DFT results

formula, space group, system, method, result
NiAs-type TiAs, -, -, DFT (r2SCAN), volume 17.6 Å³ per atom
MnCoIr2, #123, -, DFT (r2SCAN), net moment 0.49 μB per atom
VAl3C3, #160, "double counting: fixed, bands: r2scan, kelvin: 600", "r2SCAN+DMFT at 600 K with a fixed double counting, paramagnetic", paramagnet's gap by DMFT 0.0 eV; paramagnet's largest lasting local moment along one axis by DMFT 1.02 μB; largest instantaneous local moment along one axis by DMFT 1.95 μB
Pd2CoSi, #62, -, DFT (r2SCAN), density 9.07 g/cm³; energy above competing phases 174 meV/atom; cohesive energy 4.74 eV/atom; states at Fermi level 0.35 per eV per atom